Relaxed structures from a DFT study of these cases:
- the sublimation Ga2(C6H15OSi)4H2(s) → Ga2(C6H15OSi)4H2(g) (C6H15OSi has SMILES CC(C)(C)[Si](C)(C)[O-]); molecular crystal, hypothetical packing copied from the Al analogue
- the sublimation 1/2 Ga2(C6H15OSi)4H2(s) → GaC12H31O2Si2(g) (C6H15OSi has SMILES CC(C)(C)[Si](C)(C)[O-]); molecular crystal, hypothetical packing copied from the Al analogue
- solid Ga2(C6H15OSi)4H2 (C6H15OSi has SMILES CC(C)(C)[Si](C)(C)[O-]); molecular crystal, hypothetical packing copied from the Al analogue
- gaseous Ga2(C6H15OSi)4H2 (C6H15OSi has SMILES CC(C)(C)[Si](C)(C)[O-]); hypothetical packing copied from the Al analogue
- gaseous GaC12H31O2Si2, the monomer of Ga2(C6H15OSi)4H2 (C6H15OSi has SMILES CC(C)(C)[Si](C)(C)[O-]); hypothetical packing copied from the Al analogue

They can include metastable forms, forms that only their symmetry keeps from distorting, and reference structures, such as a clean host or a free molecule. Many lattices were held, and may come from another functional.

The crystal (Ga2(C6H15OSi)4H2), relaxed in rev-vdW-DF2 with the lattice free:
{"group": "Pbcn", "cell": {"a": 10.313, "b": 15.901, "c": 22.061}, "sites": [["C", "8d", 0.0853, 0.2673, 0.4454], ["C", "8d", 0.0855, 0.3947, 0.657], ["C", "8d", 0.1357, 0.0835, 0.5844], ["C", "8d", 0.1366, 0.188, 0.7942], ["C", "8d", 0.1562, 0.0686, 0.0575], ["C", "8d", 0.1579, 0.4709, 0.0387], ["C", "8d", 0.1581, 0.0445, 0.2122], ["C", "8d", 0.1734, 0.2496, 0.9405], ["C", "8d", 0.1836, 0.1591, 0.3762], ["C", "8d", 0.2002, 0.2475, 0.4033], ["C", "8d", 0.2036, 0.4381, 0.3695], ["C", "8d", 0.2296, 0.0084, 0.5818], ["Ga", "8d", 0.0983, 0.3239, 0.2026], ["H", "8d", 0.0028, 0.4093, 0.6272], ["H", "8d", 0.0086, 0.2658, 0.0787], ["H", "8d", 0.0464, 0.382, 0.7027], ["H", "8d", 0.0491, 0.1801, 0.8224], ["H", "8d", 0.0521, 0.0706, 0.6143], ["H", "8d", 0.072, 0.0849, 0.0859], ["H", "8d", 0.0796, 0.22, 0.482], ["H", "8d", 0.0834, 0.005, 0.7139], ["H", "8d", 0.0888, 0.2697, 0.9136], ["H", "8d", 0.0901, 0.4758, 0.5343], ["H", "8d", 0.0949, 0.154, 0.3485], ["H", "8d", 0.0952, 0.3295, 0.4671], ["H", "8d", 0.0967, 0.097, 0.5387], ["H", "8d", 0.1019, 0.4159, 0.0545], ["H", "8d", 0.1103, 0.1029, 0.1972], ["H", "8d", 0.1164, 0.4486, 0.3973], ["H", "8d", 0.1192, 0.0557, 0.0112], ["H", "8d", 0.1307, 0.1414, 0.7572], ["H", "8d", 0.1316, 0.3364, 0.6406], ["H", "8d", 0.1322, 0.2512, 0.7738], ["H", "8d", 0.1534, 0.1862, 0.9585], ["H", "8d", 0.1688, 0.2517, 0.1695], ["H", "8d", 0.1772, 0.1117, 0.4128], ["H", "8d", 0.1809, 0.2925, 0.9799], ["H", "8d", 0.1836, 0.1413, 0.6008], ["H", "8d", 0.1922, 0.0551, 0.259], ["H", "8d", 0.1946, 0.4563, 0.9928], ["H", "8d", 0.1996, 0.4824, 0.3311], ["H", "8d", 0.2107, 0.0463, 0.8972], ["H", "8d", 0.2191, 0.1247, 0.0545], ["H", "8d", 0.2333, 0.3584, 0.8473], ["O", "8d", 0.0886, 0.3126, 0.2907], ["O", "8d", 0.1263, 0.4332, 0.1878], ["Si", "8d", 0.2036, 0.4849, 0.6609], ["Si", "8d", 0.2126, 0.328, 0.3399]]}

A free molecule (24 C, 2 Ga, 62 H, 4 O and 4 Si atoms), relaxed in rev-vdW-DF2:
96
pbc="F F F"
H -0.846 -2.497 -3.836
H -0.253 -3.709 -4.995
H 0.2 -1.999 -5.192
H 0.704 -5.112 -3.153
H 0.122 -3.952 -1.936
H 1.84 -4.431 -1.963
H 3.355 -3.671 -3.904
H 2.69 -2.666 -5.217
H 2.189 -4.365 -5.055
H -0.157 2.365 4.005
H 0.454 3.736 4.961
H 1.361 2.205 4.927
H -0.256 3.934 1.959
H 0.377 5.254 2.97
H 1.198 4.831 1.449
H 3.401 4.561 2.759
H 3.473 3.477 4.173
H 2.536 4.987 4.255
H -3.592 3.68 -3.363
H -2.474 4.819 -2.567
H -4.204 4.837 -2.16
H -4.636 1.742 -2.03
H -5.26 2.927 -0.86
H -4.273 1.555 -0.295
H -2.721 3.249 0.893
H -3.74 4.566 0.279
H -1.989 4.585 -0.037
H -1.26 -4.318 4.185
H -0.212 -5.172 3.022
H -1.917 -5.643 3.197
H -3.131 -2.765 3.346
H -3.782 -4.118 2.392
H -3.41 -2.566 1.597
H -1.954 -3.865 -0.101
H -2.352 -5.368 0.753
H -0.648 -4.932 0.484
H 2.264 0.881 -3.216
H 2.845 -0.238 -4.467
H 1.122 0.202 -4.4
H 3.455 -0.841 -0.953
H 4.167 -1.826 -2.254
H 3.233 -2.604 -0.95
H 3.328 -0.145 2.269
H 3.982 1.137 3.31
H 2.5 0.275 3.786
H 3.248 1.723 -0.183
H 4.071 2.91 0.858
H 2.601 3.372 -0.039
H -2.837 0.65 -3.411
H -1.067 0.51 -3.571
H -1.9 1.951 -4.184
H 0.141 3.5 -0.72
H -0.028 3.804 -2.471
H 0.805 2.337 -1.886
H -1.319 -1.197 4.115
H 0.313 -0.61 3.699
H 0.114 -2.186 4.486
H 1.243 -3.318 0.486
H 1.732 -3.58 2.182
H 1.933 -1.977 1.422
H -2.364 -1.834 -1.551
H -2.115 1.245 2.31
O 0.498 -1.081 -1.564
O 0.689 1.237 1.363
O -1.547 0.822 -0.56
O -1.023 -1.16 0.996
C 0.026 -2.791 -4.444
C 0.97 -4.192 -2.598
C 2.444 -3.452 -4.485
C 0.761 2.895 4.311
C 0.671 4.408 2.32
C 2.813 4.144 3.594
C -3.355 4.175 -2.408
C -4.39 2.292 -1.106
C -2.87 3.927 0.037
C -1.229 -4.778 3.184
C -3.068 -3.273 2.37
C -1.641 -4.521 0.728
C 2.006 -0.028 -3.784
C 3.286 -1.718 -1.601
C 3.048 0.694 2.927
C 3.083 2.556 0.522
C 1.271 -3.046 -3.578
C 1.552 3.417 3.099
C -1.891 1.212 -3.366
C -0.037 3.021 -1.695
C -0.329 -1.505 3.743
C 1.276 -2.858 1.486
C -3.131 3.16 -1.271
C -1.648 -3.79 2.081
Ga -1.179 -1.059 -0.941
Ga -1.037 0.767 1.317
Si 1.711 -1.463 -2.598
Si 2.034 1.956 1.964
Si -1.642 2.059 -1.71
Si -0.425 -2.331 2.06

A free molecule (24 C, 2 Ga, 62 H, 4 O and 4 Si atoms), relaxed in rev-vdW-DF2:
96
pbc="F F F"
H -0.126 -1.345 2.388
H 0.113 -1.5 4.153
H -0.067 -2.958 3.149
H 2.154 -0.069 4.031
H 1.949 0.107 2.269
H 3.505 -0.461 2.942
H 3.645 -2.832 3.987
H 2.178 -3.842 4.085
H 2.316 -2.372 5.078
H -4.735 2.905 2.916
H -4.638 4.509 2.153
H -3.365 3.985 3.281
H -4.97 1.88 0.558
H -4.846 3.511 -0.141
H -3.749 2.227 -0.694
H -1.763 3.785 -0.154
H -1.597 4.488 1.477
H -2.911 5.021 0.402
H 4.67 3.544 -1.981
H 3.614 4.764 -1.219
H 3.863 4.775 -2.979
H 3.657 1.679 -3.441
H 2.906 2.941 -4.445
H 1.902 1.646 -3.748
H 0.368 3.446 -2.713
H 1.407 4.688 -3.444
H 1.07 4.734 -1.698
H -2.966 -4.766 -2.107
H -2.555 -5.021 -3.818
H -3.665 -3.709 -3.362
H -2.184 -2.014 -4.601
H -1.116 -3.355 -5.077
H -0.439 -1.928 -4.255
H 0.613 -3.526 -2.497
H -0.111 -4.895 -3.361
H -0.427 -4.677 -1.622
H 1.852 -4.85 0.107
H 2.271 -5.129 1.812
H 0.635 -4.581 1.377
H 4.349 -3.047 -0.093
H 4.683 -3.325 1.629
H 4.58 -1.664 0.999
H -2.804 -0.664 2.861
H -4.04 0.535 3.299
H -4.045 -0.197 1.675
H -0.431 1.189 3.524
H -1.663 2.288 4.186
H -0.462 2.893 3.019
H 4.206 0.533 -1.23
H 3.689 0.475 0.474
H 4.677 1.831 -0.11
H 0.769 3.593 0.532
H 2.473 3.87 0.965
H 1.613 2.436 1.584
H -3.473 -0.565 -2.898
H -3.657 -0.313 -1.142
H -4.35 -1.755 -1.903
H -0.988 -3.254 0.371
H -2.74 -3.556 0.184
H -2.156 -2.014 0.868
H 2.082 -1.312 -2.697
H -1.476 1.924 -2.149
O 1.484 -1.757 0.169
O -1.333 0.928 0.638
O 1.101 0.943 -1.105
O -0.656 -0.858 -1.638
C 0.366 -1.944 3.171
C 2.409 -0.517 3.052
C 2.547 -2.802 4.085
C -4.038 3.639 2.479
C -4.257 2.637 0.195
C -2.325 4.14 0.725
C 3.735 4.114 -2.102
C 2.759 2.309 -3.549
C 1.269 4.058 -2.546
C -2.753 -4.246 -3.055
C -1.307 -2.605 -4.288
C -0.3 -4.14 -2.575
C 1.703 -4.473 1.132
C 4.144 -2.672 0.923
C -3.394 0.184 2.478
C -1.097 2.032 3.277
C 1.892 -1.964 2.977
C -3.259 3.056 1.288
C 3.86 1.145 -0.382
C 1.734 3.093 0.708
C -3.484 -1.074 -1.921
C -1.951 -2.79 0.114
C 2.519 3.193 -2.313
C -1.54 -3.304 -2.938
Ga 1.275 -0.978 -1.426
Ga -0.843 1.004 -1.085
Si 2.289 -2.686 1.255
Si -2.24 1.541 1.866
Si 2.293 2.095 -0.775
Si -1.894 -2.013 -1.584

A free molecule (12 C, 1 Ga, 31 H, 2 O and 2 Si atoms), relaxed in rev-vdW-DF2:
48
pbc="F F F"
H 0.694 -2.458 -2.678
H -1.01 -2.009 0.979
H -1.288 -2.739 2.577
H -0.314 -3.608 1.368
H -0.457 -0.647 3.663
H -0.073 0.12 2.101
H 1.183 -0.026 3.358
H 2.217 -2.32 3.894
H 1.568 -3.789 3.119
H 0.576 -2.881 4.283
H -2.614 3.97 -1.752
H -1.994 3.567 -0.13
H -3.682 3.2 -0.556
H -3.254 2.083 -3.383
H -4.248 1.296 -2.134
H -2.951 0.382 -2.949
H -2.059 -0.197 -0.59
H -3.339 0.796 0.139
H -1.634 1.108 0.547
H 3.282 -3.235 -0.544
H 3.131 -3.921 1.086
H 1.757 -4.002 -0.041
H 4.223 -0.609 0.721
H 3.966 -1.154 2.394
H 3.172 0.329 1.805
H -1.036 2.593 -4.474
H 0.648 2.985 -4.063
H -0.673 4.001 -3.442
H 0.739 1.846 0.043
H 0.521 3.518 -0.556
H 1.771 2.467 -1.259
O 1.274 -0.832 -0.283
O -0.077 0.328 -2.656
Ga 0.637 -1.123 -1.922
C -0.537 -2.607 1.775
C 0.326 -0.538 2.89
C 1.31 -2.774 3.463
C -2.647 3.218 -0.946
C -3.223 1.37 -2.544
C -2.314 0.829 -0.274
C 2.589 -3.366 0.303
C 3.473 -0.692 1.524
C -0.381 2.963 -3.671
C 0.746 2.481 -0.856
C 0.718 -1.916 2.332
C -2.244 1.821 -1.447
Si 2 -1.695 0.937
Si -0.469 1.866 -2.151

A free molecule (12 C, 1 Ga, 31 H, 2 O and 2 Si atoms), relaxed in rev-vdW-DF2:
48
pbc="F F F"
H 2.548 -2.905 -0.653
H 1.829 2.189 0.835
H 1.89 3.899 0.333
H 3.22 2.8 -0.098
H -0.355 3.721 -0.743
H -0.498 2.003 -0.295
H -0.698 2.502 -1.994
H 1.338 3.301 -3.354
H 2.932 3.445 -2.568
H 1.608 4.54 -2.108
H -3.301 -0.04 1.99
H -3.678 -1.548 2.863
H -4.431 -1.219 1.286
H -1.862 -0.104 -0.158
H -3.075 -1.224 -0.83
H -1.356 -1.672 -0.829
H -1.886 -3.862 0.438
H -3.601 -3.396 0.29
H -2.925 -3.811 1.883
H 3.832 -0.538 -2.402
H 3.937 1.13 -2.999
H 4.229 0.783 -1.277
H 1.045 -0.806 -3.606
H 0.986 0.876 -4.172
H -0.297 0.25 -3.105
H -0.206 0.687 1.633
H 0.605 0.161 3.123
H -1.123 0.575 3.162
H -1.064 -3.73 3.588
H -1.756 -2.292 4.384
H 0.004 -2.549 4.378
O 1.323 -0.222 -0.51
O 0.505 -2.407 1.331
Ga 1.551 -1.923 -0.021
C 2.126 2.865 0.018
C -0.125 2.69 -1.071
C 1.845 3.499 -2.395
C -3.495 -1.117 1.865
C -2.141 -1.166 -0.24
C -2.703 -3.307 0.929
C 3.61 0.512 -2.147
C 0.785 0.223 -3.307
C -0.337 0.1 2.554
C -0.912 -2.656 3.776
C 1.389 2.53 -1.291
C -2.341 -1.826 1.133
Si 1.776 0.735 -1.793
Si -0.743 -1.695 2.173
